Simulation summary

GGA-PBE gives a 2D form of ordered W0.5Mo0.5O3 (+0.75% in-plane biaxial strain) (remark: doubtful) a work function Φ of 7.89 eV.